Crystal  Space group  Functional  Result
La₂GeWO₈  No. 82  HSE06  calculated Eg^dir 4.81 eV; bandgap calculated with spin–orbit coupling (SOC) 4.62 eV; calculated direct band gap with SOC 4.79 eV
ScRuCu₂  No. 123  r2SCAN  absolute value of the nuclear quadrupole coupling constant of ruthenium 49.2 MHz; highest nuclear quadrupole resonance frequency of ruthenium 14.7 MHz; EFG tensor eigenvalue Vzz for Cu 4.53 ×10²¹ V/m²; η of the EFG at Cu 0.54; absolute value of the nuclear quadrupole coupling constant of copper 24.1 MHz; highest nuclear quadrupole resonance frequency of copper 12.6 MHz
Y6Pt2Te3S  C2/m  r2SCAN+rVV10  per-atom electron population of the occupied Te(5p) states 4.6; band center ε_5p − EF of occupied Te states -3.71 eV; per-atom electron population of the occupied S(3p) states 4.8; band center ε_3p − EF of occupied S states -4.86 eV
YNi₄Cu₈  No. 139  r2SCAN  unscreened free-carrier plasma energy ħω_p 3.96 eV; Q_LSP (−ε′/ε″) at 633 nm 0.24; solar-weighted absorptance of an optically thick sample 35 %; daylight transmission at 10 nm thickness 24 %; width of the energy range where the principal components of Re ε differ in sign 0.00 eV; average interband contribution to Im(ε) in the 800–2500 nm range 46
La₂NiRh₄P₃  No. 115  r2SCAN  elastic tensor component C11 224 GPa; elastic tensor component C12 112 GPa; elastic tensor component C13 133 GPa; elastic tensor component C33 250 GPa; elastic tensor component C44 72.6 GPa; elastic tensor component C66 47.5 GPa
V₅Ga  No. 65  r2SCAN  modulus of elasticity in shear 73.3 GPa; Young's modulus 188 GPa; Poisson ratio 0.28; theoretical density 6.55 g/cm³; bulk modulus 145 GPa; Ranganathan–Ostoja-Starzewski anisotropy index 0.22
Ni₂SnAs  No. 59  r2SCAN  modulus of elasticity in shear 52.3 GPa; Young's modulus 139 GPa; Poisson ratio 0.33; theoretical density 8.38 g/cm³; bulk modulus 138 GPa; Ranganathan–Ostoja-Starzewski anisotropy index 0.73
MgHg₂Te₃  No. 9  r2SCAN+rVV10  elastic tensor component C46 -5.5 GPa